[OFR2] MgGeSbAs (P1, No. 1): density of states within about 0.4 eV of the Fermi level = 0.185 states/eV per atom
[OFR2] Li5PO (P4/mmm): theoretical band gap = 0.7 eV
[HSE06 hybrid DFT] La3Ru2Ga3 (C2/m) (remark: doubtful: it includes the strain energy of another functional's geometry): formation energy = -0.6 eV per atom
[HSE06 hybrid DFT] BaSrAg2Au2Sn2Se8 (P2, No. 3), under biaxial strain of -1% in the (001) plane: longest distance from Se to its first shell of neighbours = 2.561 Å, strain normal to the (001) plane = 1.650 %
[PET-MAD-S 1.6 (machine-learned potential)] Al5Ga3Sb4As4 (Cm, No. 8): formation energy = -0.2 eV per atom
[r2SCAN0] PtZnC4N4 (P4_2/mcm, No. 132), under 3 GPa pressure: theoretical smallest direct gap = 6.098 eV
[DFT (PBEsol)] RbKAs6 (I422, No. 97): lowest optical phonon at the zone centre (negative if imaginary) = -59.32 cm⁻¹
[r2SCAN meta-GGA] WAu7 (Fm-3m): volume = 17 Å³ per atom